Computed values

CaScGa2 (P4/mmm, no. 123) | DFT-r2SCAN | absorption cross section per unit volume of a small sphere in water from 400 to 700 nm 15 μm²/μm³ | absorption cross section per unit volume of a small sphere in water from 700 to 1350 nm 6.0 μm²/μm³
Sc2PdAl8 (P4/mmm, no. 123) | DFT-r2SCAN | absorption cross section per unit volume of a small sphere in water from 400 to 700 nm 11 μm²/μm³ | absorption cross section per unit volume of a small sphere in water from 700 to 1350 nm 5.1 μm²/μm³
PdPt2Al2 (P4/mbm, no. 127) | DFT-r2SCAN | absorption cross section per unit volume of a small sphere in water from 400 to 700 nm 18 μm²/μm³ | absorption cross section per unit volume of a small sphere in water from 700 to 1350 nm 6.0 μm²/μm³
ScCu2Au (Pmmn, no. 59) | DFT-r2SCAN | absorption cross section per unit volume of a small sphere in water from 400 to 700 nm 18 μm²/μm³ | absorption cross section per unit volume of a small sphere in water from 700 to 1350 nm 7.2 μm²/μm³